First-principles data

- Al₃Pd₂Y in P6/mmm, (10-10) in-plane biaxial strain of +3%: PET-OMat-S (machine-learned potential) lowest zone-centre optic mode frequency (negative when imaginary) 57.37 cm⁻¹
- Ta₂HfN in P4/nmm: r²SCAN lowest zone-centre optic mode frequency (negative when imaginary) 74.73 cm⁻¹
- Li2MgCdBiSb in Pmm2, +1.8% shear strain between [001] and [100]: r²SCAN lowest zone-centre optic mode frequency (negative when imaginary) 50.83 cm⁻¹
- ordered MgS₀.₂Te₀.₈ in R3m: PBEsol lowest zone-centre optic mode frequency (negative when imaginary) 25.24 cm⁻¹, isotropic average of the lattice thermal conductivity tensor at 300 K 4.977 W/mK, lattice thermal conductivity perpendicular to the c axis at 300 K 5.501 W/mK, mean phonon thermal conductivity κph at 300 K, excluding phonon-isotope scattering 5.100 W/mK
- EuAs2O4I in P4/mmm: r²SCAN lowest zone-centre optic mode frequency (negative when imaginary) -264.0 cm⁻¹
- Ga₂InN₂As in P3m1, under 15 GPa: PET-OMat-S (machine-learned potential) lowest zone-centre optic mode frequency (negative when imaginary) 49.07 cm⁻¹
- In2Al2SbAs3 in Cm: r²SCAN lowest zone-centre optic mode frequency (negative when imaginary) 46.93 cm⁻¹
- ZrRu3B in Pm-3m: HSE06 lowest zone-centre optic mode frequency (negative when imaginary) 164.8 cm⁻¹
- TaLaSr₂O₆ in C2/m: PBEsol lowest zone-centre optic mode frequency (negative when imaginary) 33.62 cm⁻¹, ⟨ε∞⟩ 4.505, long-wavelength refractive index n∞ averaged over polarisation directions 2.123
- 1T-VSe₂, -1% [0001] uniaxial strain: r2SCAN+D3(BJ) lowest zone-centre optic mode frequency (negative when imaginary) 126.3 cm⁻¹
- Ag₂BaSiS₄ in I222: r²SCAN lowest zone-centre optic mode frequency (negative when imaginary) 31.95 cm⁻¹, ⟨ε∞⟩ 5.622, long-wavelength refractive index n∞ averaged over polarisation directions 2.371
- AlGa₃P₂As₂ in R3m, (11-20) in-plane biaxial strain of +1%: r²SCAN lowest zone-centre optic mode frequency (negative when imaginary) 58.70 cm⁻¹, ⟨ε∞⟩ 9.732, long-wavelength refractive index n∞ averaged over polarisation directions 3.120
- Ga₂YLa in Amm2: SevenNet-l3i5 (machine-learned potential) lowest zone-centre optic mode frequency (negative when imaginary) 70.27 cm⁻¹
- Lu2Pb2O7 in Fd-3m: PBEsol lowest zone-centre optic mode frequency (negative when imaginary) 71.36 cm⁻¹, ne − no 0.000
- ordered Cd₀.₅Hg₀.₅Te in R3m: vdW-DF2 lowest zone-centre optic mode frequency (negative when imaginary) 15.32 cm⁻¹
- NiCu2 in I4/mmm, -2.4% uniaxial strain along [110], other dimensions held: PBEsol lowest zone-centre optic mode frequency (negative when imaginary) 164.3 cm⁻¹
- K2Li2SnSe4 in C2/m: SOGGA lowest zone-centre optic mode frequency (negative when imaginary) 73.09 cm⁻¹
- La2Al2Te in R-3m: HSE06 lowest zone-centre optic mode frequency (negative when imaginary) 96.98 cm⁻¹
- InLaF₆ in Fm-3m: vdW-DF3-opt1 lowest zone-centre optic mode frequency (negative when imaginary) -30.33 cm⁻¹
- PdNiGe2Si2 in R-3m: SevenNet-0 (machine-learned potential) (remark: doubtful: it relaxed to a cell whose proportions differ from the given one's by over 8%) lowest zone-centre optic mode frequency (negative when imaginary) 38.90 cm⁻¹
- ordered Ga₀.₅Al₀.₅Bi in I-42d: PET-OMat-S (machine-learned potential) (remark: metallic, and in good metals electrons carry most of the heat; the lattice part leaves out scattering by electrons, so may be too high) lowest zone-centre optic mode frequency (negative when imaginary) 33.09 cm⁻¹, isotropic average of the lattice thermal conductivity tensor at 300 K 12.64 W/mK, lattice thermal conductivity perpendicular to the c axis at 300 K 13.06 W/mK, lattice thermal conductivity parallel to c (300 K) 11.78 W/mK, mean phonon thermal conductivity κph at 300 K, excluding phonon-isotope scattering 12.66 W/mK
- rock salt ZrN, sheared by +2.25% between the [001] and [110] axes: MACE-MPA-0 (machine-learned potential) lowest zone-centre optic mode frequency (negative when imaginary) 411.1 cm⁻¹
- Ta₂ZrHfGe₂ in I4mm, -0.5% [110] uniaxial strain: PBEsol lowest zone-centre optic mode frequency (negative when imaginary) 99.61 cm⁻¹
- InNi₂Zn in P4/mmm: HSE06 lowest zone-centre optic mode frequency (negative when imaginary) 109.2 cm⁻¹